First-principles data

1. Cs2NiFeC6N6(110) surface in Fm-3m: the study of adsorption in HSE06 (starting from r2SCAN+rVV10's structures) ΔE_ads(CO) at the HSE06 level -0.10 eV